First-principles data

## MoReSn$_{2}$S$_{8}$ in P$\bar{6}$m2, #187, W-for-Mo substitution, 1 in 4
r²SCAN+D3(BJ) results
remark: doubtful: the cells may differ in a second way, such as a distortion that only some of them made, so their differences needn't come from the stated change
D(E) averaged from about 0.4 eV below to about 0.4 eV above E$_{F}$: 0.192 states/eV per atom

## Cr3Si-type Ti$_{3}$Pt, Y-for-Pt substitution, 12.5% Y
r²SCAN results
a: 5.077 Å
mean distance between the dopant and its 12 nearest neighbours: 2.986 Å
lattice volume change on a per-atom basis: 3.100 %

## Cr2Cu2SbS6 in C2/m
HSE06 results
cell volume per atom: 21 Å3/atom

## Hf$_{2}$ZrSnS$_{8}$ in C2/m, #12, free-standing 2D crystal, 1 layer
r²SCAN+D3(BJ) results
m$_{h}$* (harmonic average over directions): 0.379 m_0

## Cd5ZnSe5Te in Pmm2, In substituting for Cd (site 5 of 5), 1 in 10
r²SCAN+D4 results
remark: doubtful
total magnetic moment per cell: 0.107 μ_B
max. atomic spin moment m$_{s}$: 0.026 μ_B

## (11$\bar{2}$0) CaHgO$_{2}$ surface in P6$_{3}$/mmc, #194, 7.1 Å film
HISS results
ionization potential (IP): 6.2 eV

## Nb$_{3}$Au in Pm$\bar{3}$n, #223, In-for-Au substitution, 1 in 8
r²SCAN results
a: 5.228 Å
mean distance between the dopant and its 12 nearest neighbours: 2.931 Å
lattice volume change on a per-atom basis: 0.637 %

## (110) NbPd$_{2}$ surface in I4/mmm, #139, 9.4 Å film
r²SCAN results
workfunction: 4.7 eV